First-principles data

Crystal	Space group	Theory	Result	experiment
(110) Sc3In surface	Pm-3m, No. 221	DFT-r2SCAN	work function 3.70 eV	-
Ag4CdGe2S7	Cc	DFT-HSE06	theoretical E_g (direct) 1.92 eV	-
MgV3O8	C2/m, No. 12	r²SCAN+U	density ρ 3.55 g/cm^3	MgV3O8 (orthorhombic): density = 3.39 g/cm³ (observed)
o-lithium manganese(III) oxide	-	PBE0	theoretical E_g (direct) 4.34 eV; density ρ 4.25 g/cm^3; energy relative to competing phases -48 meV per atom	density = 4.2 g/cm³ (orthorhombic)